Task: estimate the PET-OMat-S+D3(BJ) (machine-learned potential) result for Sc2Cl2I3Br (space group P1).
Answer: frequency of the lowest Γ-point optical mode (negative values denote imaginary frequencies) 45.55 1/cm

Q: What does DFT (PBEsol) give for PdCu2 (space group C2/m) (-1.2% uniaxial strain along [100])?
A: The frequency of the lowest Γ-point optical mode (negative values denote imaginary frequencies) is 110.4 1/cm.